formula; system; method; nearest-neighbour H–W spacing (minimum) [angstrom]; Q_Bader of solute H [e]; extra boundary-normal displacement of the grains compared with the clean boundary (positive = expansion) [angstrom]
bcc W Σ7(321)[-111] symmetric tilt GB with H solute; interstitial, 2.66 solute atoms per nm²; r2SCAN; 1.91; -0.49; 0.04